Calculated properties

MACE-MPA-0 (machine-learned potential) run on LaNiZnSi [Cmmm] finished: B0 = 81 GPa